LaFeSi₃ (No. 107) by DFT-HSE06 => calculated band gap Eg 0.00 eV